We ran ωB97M-V//ωB97X-D3(BJ) on electron-impact ionization of the gaseous tetrahydrofuran adduct of NbCl$_5$ with loss of neutral THF, giving NbCl$_5$⁺ and 2 electrons (thf: tetrahydrofuran) (remark: not checked against measurements) and found that its thermochemical threshold at 0 K is 11.21 eV.
When Co on Ga's site in alpha-Ga2O3 (R-3c) is calculated with r²SCAN, the Co site-projected magnetic moment inside the PAW augmentation sphere, defect charge -1 is 2.67 μ_B.